formula & space group & system & functional & remark & result \\
\hline
CuCaTeF & P4/nmm, No. 129 & ε_biax = -1.5% in the (001) plane & PBEsol+SOC & without LO-TO splitting & highest-frequency Γ mode without LO–TO splitting 299 1/cm \\
Al2ZnCu3 & P4/mmm, No. 123 & - & DFT-r2SCAN & - & ΔE_f -0.18 eV/atom \\
Mo2WVS6Se2 & P1, No. 1 & - & r²SCAN+D3(BJ)-ATM+SOC & - & density of states N(E) averaged over approximately E_F ± 0.4 eV 0.324 states/eV per atom \\
ScMgNO & P4/mmm, No. 123 & - & DFT (LDA) & doubtful: it includes the strain energy of another functional's geometry & ΔE_f -2.60 eV/atom \\
Hf3Se4Te2 & C2/m, No. 12 & - & rVV10 & - & cell volume per atom 28.0 A^3/atom \\
GaIn4P3Sb2 & R3m, No. 160 & ε_biax = +0.8% in the (11-20) plane & r²SCANh+SOC & - & total energy per atom referenced to zero strain 1.564 meV atom⁻¹; mean in-plane stress σ_∥ (positive = tensile) 1.073 GPa \\
Ti2ZrS3Se3 & P3m1, No. 156 & - & vdW-DF & - & density of states N(E) averaged over approximately E_F ± 0.2 eV 0.225 states/eV per atom \\
WMo5 & P4/mmm, No. 123 & fixed Ta5W cell & DFT-PBEsol & - & density of states N(E) averaged over approximately E_F ± 0.2 eV 0.619 states/eV per atom; directionally averaged bare plasma frequency 7.136 eV; basal-plane Drude plasma energy ħω_p 7.183 eV; ħω_p,c 7.040 eV; ρ_0λ averaged over transport directions 7.558 10⁻¹⁶ Ω m²; basal-plane ρλ 7.525 10⁻¹⁶ Ω m² \\
SnSrO2 & Pmmn, No. 59 & - & r²SCAN+D3(BJ) & doubtful & electron effective mass 0.67 mₑ \\
Lu3O4Br & P4/mmm, No. 123 & - & DFT-PBEsol & - & computed E_g (direct) 1.491 eV \\
Ba3SrPb2S8 & C2 & - & DFT-PBEsol & - & bulk modulus K 32 GPa \\
Ti3Ru5 & P-6m2 & - & DFT-PBEsol & - & cell volume per atom 14.2 A^3/atom \\
Rh2RuLaB & P4/mmm, No. 123 & fixed ScRuRh2B cell & DFT-HSE06 & - & density of states N(E) averaged over approximately E_F ± 0.2 eV 0.429 states/eV per atom \\
InZnCsF6 & P312, No. 149 & - & DFT-r2SCAN & - & crystal density 4.106 g/cm^3; mean NN distance 2.154 Å; a-axis lattice constant 5.547 Å; unit cell dimension c 6.482 Å; average of the 6 shortest interatomic distances from the In site 2.087 Å \\
palmierite-type Nb2Ba3O8 & R-3m, No. 166 & - & G0W0+BSE & - & binding energy of the first direct exciton 1.133 eV; lowest bright exciton energy 5.554 eV; BSE refractive index at 589 nm 1.956 \\
In5Al2P4As3 & R3m & - & PET-OMAD-S (machine-learned potential) & - & bulk modulus K 63 GPa \\